Simulation summary

diamond cubic Si [Fd-3m], interstitial Cr, charge +1, spin 5/2, about Td symmetry, nucleus: Si with 4 Si at 2.35 to 2.36 Å, 4.53 Å from the atom with the most spin, mean of 12 alike by DD-PBE0 on HSE06 geometries (remark: the isotropic part lacks core polarization) => isotropic ²⁹Si hyperfine coupling a -2.64 MHz, axial ²⁹Si hyperfine coupling b (A∥ = a + 2b) -0.20 MHz